tetragonal Ir₄BaSi₄ in I4/m, No. 87 by PBEsol (remark: without LO-TO splitting) => highest optical phonon frequency at Γ 503 cm-1
tetragonal Ga₃NbTi₄ in I4/mcm, No. 140 by SevenNet-l3i5 (machine-learned potential) => lowest optical phonon frequency at Γ (imaginary shown as negative) 52.82 cm-1
Zr10IrSb5 in C2, Ta substituting for Zr (site 4 of 6), 1 in 20 by PBEsol => N(E) within ~0.4 eV of EF 0.773 states/eV per atom
Heusler Rh2CuSn in Fm-3m by r2SCAN => formation energy -0.37 eV atom⁻¹
trigonal Sn₂Mg₆O in P3̄m1, No. 164 by vdW-DF-cx (remark: doubtful: it includes the strain energy of another functional's geometry) => formation energy -0.70 eV atom⁻¹
Ga₃MgBa, (100)-oriented slab, roughly 14 Å in thickness, outermost Ga sites occupied by Sn by r2SCAN => N(E) within ~0.2 eV of EF 0.333 states/eV per atom
monoclinic CuCa₂F₈ in C2/m, No. 12 by PBEsol+D3(BJ) => calculated bandgap 0.00 eV
cubic Ni₃FeMn₈As₄ in P4̄3m, No. 215 by PET-OMat-S (machine-learned potential) => G_VRH 26.64 GPa, VRH Young's modulus 75.43 GPa, maximum zone-centre vibrational frequency of the computational cell 272.4 cm-1, excess enthalpy over a mechanical mixture of F4̄3m Mn₂FeAs and F4̄3m Mn₂NiAs -1.675 meV per atom, ν (Hill average) 0.416
(112̄0) trigonal Al₂In₂PAs₃ surface in P3m1, No. 156, thickness t = 10.3 Å by MS-B86bl (remark: doubtful: it includes the strain energy of another functional's geometry) => surface energy σ 0.42 J/m²
tetragonal Zn₂CoTi₃ in P4/mmm, No. 123 by PBEsol+DMFT => maximum dynamically screened moment of a d shell in the paramagnetic state 0.434 μ_B, largest instantaneous d-shell magnetic moment 1.748 μ_B
SrMg6Al2 in P4/mmm, neutral Al vacancy, 72-atom cell, from the pure elements by OFR2 (remark: doubtful: it includes the strain energy of another functional's geometry) => energy of formation 0.75 eV
orthorhombic Sn₄Zn₃CaSr₂ in C222, No. 21, Ba at the Sr position, site fraction 1/6 by r2SCAN => energy of substitution -0.26 eV
TiS2I2 in C2/m, sheet, 3 layers by TASK => conduction band minimum below the vacuum level 4.88 eV
rhombohedral AgSrBa₂ in R3m, No. 160, neutral Sr vacancy, 28-atom host supercell by r2SCAN => N(E) within ~0.4 eV of EF 1.205 states/eV per atom
(110) tetragonal Rh₂HfLa surface in P4/mmm, No. 123, thickness t = 4.6 Å by HSEsol (remark: doubtful) => N(E) within ~0.2 eV of EF 0.547 states/eV per atom
monoclinic AlFr₂Sb₂ in C2/c, No. 15 by r2SCAN => N(E) within ~0.4 eV of EF 0.785 states/eV per atom
monoclinic SnGe₆Si in Cm, No. 8, neutral Ge vacancy (site 6 of 6), 32-atom host supercell by B1WC => calculated widest DOS gap near the Fermi level EF 0.551 eV, calculated E_LUMO − E_HOMO 0.551 eV
tetragonal ZrSc₁₂Mg₃ in P4/mmm, No. 123, La at the Sc position (site 2 of 5), site fraction 1/24 by HSE06 => N(E) within ~0.4 eV of EF 1.018 states/eV per atom
(010) monoclinic Cs₂TeO₂F₄ surface in C2/m, No. 12, thickness t = 12.5 Å by HSE06 => calculated bandgap 5.10 eV
RbKAuSb in P21/m, Ba substituting for Rb, 1 in 8 by HSE06 (remark: doubtful: it includes the strain energy of another functional's geometry) => energy of substitution 0.08 eV
(112̄0) trigonal TlPbCsCl₆ surface in P312, No. 149, thickness t = 14.4 Å by PET-OMAD-S (machine-learned potential) => surface energy σ 0.09 J/m²
(110) tetragonal CuNi₂Ti surface in P4/mmm, No. 123, thickness t = 8.6 Å by vdW-DF3-opt1 (remark: doubtful: it includes the strain energy of another functional's geometry) => surface energy σ 1.92 J/m²
Hf3ZrC2 in R-3m, Nb substituting for Hf, 1 in 12 by BEEF-vdW => N(E) within ~0.4 eV of EF 0.562 states/eV per atom
RbO2 in C2/c, (010) surface, 6.8 Å film by HSE06 => WF 4.30 eV
Ga3AlAs3Sb in R3m, (11-20) surface, 10.2 Å film by HSEsol => IP 5.27 eV
(010) monoclinic Sc₆As₅Se surface in C2/m, No. 12, thickness t = 5.7 Å by PET-MAD-S 1.6 (machine-learned potential) => surface energy σ 1.68 J/m²
tetragonal Al₇ZnBa₂ in P4̄m2, No. 115 by optPBE-vdW => N(E) within ~0.4 eV of EF 0.311 states/eV per atom
tetragonal Pt₃Ti₅ in P4̄m2, No. 115, Au at the Pt position (12-fold site), site fraction 1/12 by MACE-MPA-0 (machine-learned potential) => energy of substitution 1.18 eV
(001) monoclinic ScLaO₃ surface in P2₁/m, No. 11, thickness t = 12.8 Å by PBEsol => surface energy σ 0.63 J/m²
Ga2Al3PAs4 in R3m, (11-20) surface, 6.0 Å film by SCAN+rVV10 => calculated bandgap 0.57 eV
Mg4In5Ga in P-1 by HSE06 => calculated bandgap 0.00 eV
(101̄0) trigonal MnTiBa₂Se₆ surface in P3̄m1, No. 164, thickness t = 12.0 Å by HSE06 (remark: not the ground state) => IP 4.31 eV